{"compound": "AlRh2Zn", "space_group": "Fm-3m", "system": "+2% [001] uniaxial strain, lateral dimensions fixed", "method": "HSE06", "lowest optical phonon at the zone centre (negative if imaginary) [cm⁻¹]": 192.2}
{"compound": "Cd2Fe3Si", "space_group": "R-3m", "system": "under biaxial strain of +2.4% in the (0001) plane, other dimensions fixed", "method": "r²SCAN", "lowest optical phonon at the zone centre (negative if imaginary) [cm⁻¹]": 98.08}
{"compound": "Ga4AlPAs4", "space_group": "R3m", "method": "GFN1-xTB (tight binding)", "lowest optical phonon at the zone centre (negative if imaginary) [cm⁻¹]": 38.44}
{"compound": "HfSSe", "space_group": "P3m1", "method": "r²SCAN+D3(BJ)", "lowest optical phonon at the zone centre (negative if imaginary) [cm⁻¹]": 14.59}
{"compound": "rhombohedral selenium", "space_group": "R-3", "system": "under 8 GPa pressure", "method": "HSE06+D3", "lowest optical phonon at the zone centre (negative if imaginary) [cm⁻¹]": 104.3}
{"compound": "orthorhombic mercuric oxide", "system": "under biaxial strain of +2% in the (001) plane, other dimensions fixed", "method": "r²SCAN+D3(BJ)", "lowest optical phonon at the zone centre (negative if imaginary) [cm⁻¹]": 37.06}
{"compound": "rhombohedral graphite (carbon)", "system": "under 1.5 GPa pressure", "method": "rev-vdW-DF2", "lowest optical phonon at the zone centre (negative if imaginary) [cm⁻¹]": 849.2}
{"compound": "L10 IrV", "space_group": "P4/mmm", "system": "under +1.8% shear between [110] and [001]", "method": "PBEsol+D3(BJ)-ATM", "lowest optical phonon at the zone centre (negative if imaginary) [cm⁻¹]": 187.1}
{"compound": "LiOSeY", "space_group": "R3m", "method": "SevenNet-0+D3(BJ) (machine-learned potential)", "remark": "doubtful: it relaxed to a cell whose proportions differ from the given one's by over 8%", "lowest optical phonon at the zone centre (negative if imaginary) [cm⁻¹]": 115.0}
{"compound": "Ag2AuZn", "space_group": "P4/mmm", "method": "HSE06", "lowest optical phonon at the zone centre (negative if imaginary) [cm⁻¹]": 82.87}
{"compound": "FeNiZr4", "space_group": "P4/mmm", "method": "PBEsol", "lowest optical phonon at the zone centre (negative if imaginary) [cm⁻¹]": 55.18}
{"compound": "Al2Cu3PdZr2", "space_group": "P3m1", "method": "MACE-MPA-0 (machine-learned potential)", "lowest optical phonon at the zone centre (negative if imaginary) [cm⁻¹]": 95.69}